First-principles data

| Formula | Space group | System | Method | Result |
|---|---|---|---|---|
| Ni5PtFe4 | P2/m, monoclinic | -4.5% (100) biaxial strain, out-of-plane dimension fixed | EAM (force field) | strain energy 64.84 meV per atom; direction-averaged in-plane stress σ_ip (positive for tension) -23.09 GPa |
| WMoS2Se2 | - | sheet, +3.2% uniaxial strain along a shortest lattice vector | GFN1-xTB (tight binding) | strain energy 8.403 meV per atom; uniaxial stress (tension positive) 2.612 N/m |
| AlGa2P3 | P3m1, trigonal | uniaxial [0001] strain of -1% | LDA | strain energy 1.028 meV per atom; stress along the uniaxial loading direction (positive for tension) -1.592 GPa |
| Al2GaAs3 | Imm2, orthorhombic | uniaxial [100] strain of -1.2% | GFN1-xTB (tight binding) | strain energy 0.815 meV per atom; stress along the uniaxial loading direction (positive for tension) -0.982 GPa |
| MgGeN2 (magnesium germanium nitride) | P3m1, trigonal | uniaxial [0001] strain of -1.6% | PBE | strain energy 2.610 meV per atom; stress along the uniaxial loading direction (positive for tension) -3.858 GPa |
| ordered Ga0.75Al0.25N | P-43m, cubic | uniaxial [111] strain of +0.5% | PET-OMAD-S (machine-learned potential) | strain energy 0.278 meV per atom; stress along the uniaxial loading direction (positive for tension) 1.664 GPa |
| Zn5SSe4 | R3m | -0.5% biaxial strain in the (0001) plane | Stillinger-Weber (force field) | strain energy 0.418 meV per atom; direction-averaged in-plane stress σ_ip (positive for tension) -0.609 GPa |
| ordered In0.5Ga0.5As | P3m1, trigonal | -3% (10-10) biaxial strain | PET-OMat-S (machine-learned potential) | strain energy 16.26 meV per atom; direction-averaged in-plane stress σ_ip (positive for tension) -3.398 GPa |
| CaFCl | P4/nmm, tetragonal | +1.5% (001) biaxial strain, out-of-plane dimension fixed | LDA | strain energy 3.371 meV per atom; direction-averaged in-plane stress σ_ip (positive for tension) 2.298 GPa |
| BiSbTe3 | - | two-dimensional crystal, biaxially strained in plane by +3.2% | PET-OMAD-S (machine-learned potential) | strain energy 11.48 meV per atom; mean normal membrane stress (tension positive) 1.724 N/m |
| AgCu4As3S4 | Pm | -1.5% biaxial strain in the (001) plane | PET-MAD-S 1.6 (machine-learned potential) | strain energy 2.565 meV per atom; direction-averaged in-plane stress σ_ip (positive for tension) -1.401 GPa |
| MoW2O9 | Cmmm, orthorhombic | uniaxial [001] strain of +0.75% | MACE-MPA-0 (machine-learned potential) | strain energy 1.343 meV per atom; stress along the uniaxial loading direction (positive for tension) 3.628 GPa |
| half-Heusler lithium zinc phosphide | - | +2% (001) biaxial strain | PET-OMAD-S (machine-learned potential) | strain energy 5.219 meV per atom; direction-averaged in-plane stress σ_ip (positive for tension) 2.706 GPa |
| InGaSe2 | I222 | +1.5% biaxial strain in the (001) plane | PET-OMAD-S (machine-learned potential) | strain energy 2.265 meV per atom; direction-averaged in-plane stress σ_ip (positive for tension) 0.968 GPa |
| wurtzite gallium phosphide | P6_3mc, hexagonal | +4.5% (11-20) biaxial strain | PBEsol | strain energy 43.59 meV per atom; direction-averaged in-plane stress σ_ip (positive for tension) 7.423 GPa |
| GeO2 | Cc | +1.5% biaxial strain in the (001) plane | PBE | strain energy 1.019 meV per atom; direction-averaged in-plane stress σ_ip (positive for tension) 0.910 GPa |
| ZrSiC2 | R3m, rhombohedral | +3.6% (0001) biaxial strain, out-of-plane dimension fixed | PBEsol | strain energy 36.03 meV per atom; direction-averaged in-plane stress σ_ip (positive for tension) 11.52 GPa |
| Be2C (beryllium carbide) | Fm-3m, cubic | uniaxial [110] strain of +3% | PBE | strain energy 8.479 meV per atom; stress along the uniaxial loading direction (positive for tension) 12.98 GPa |
| SiO2 (silica) | P6_222, hexagonal | -2% (0001) biaxial strain | PBEsol | strain energy 5.148 meV per atom; direction-averaged in-plane stress σ_ip (positive for tension) -2.792 GPa |
| Bi3Sr4 | I-43d, cubic | +1.2% shear, axes [110] and [001] | PET-OMAD-S (machine-learned potential) | strain energy 0.179 meV per atom; τ 0.134 GPa |
| ScNbSi2 | Pmc21 | -1.5% biaxial strain in the (001) plane, other dimensions held | PET-OMat-S (machine-learned potential) | strain energy 8.255 meV per atom; direction-averaged in-plane stress σ_ip (positive for tension) -5.525 GPa |
| cubic perovskite potassium zinc fluoride | - | uniaxial [001] strain of -0.75% | PBEsol | strain energy 0.319 meV per atom |
| ZrHfN | Cmmm, orthorhombic | -2.4% (100) biaxial strain | SevenNet-l3i5 (machine-learned potential) | strain energy 18.25 meV per atom; direction-averaged in-plane stress σ_ip (positive for tension) -7.779 GPa |
| ordered PbZr0.5Ti0.5O3 | Pmm2, orthorhombic | -1% (010) biaxial strain | PET-OMAD-S+D3(BJ) (machine-learned potential) | strain energy 1.858 meV per atom; direction-averaged in-plane stress σ_ip (positive for tension) -2.335 GPa |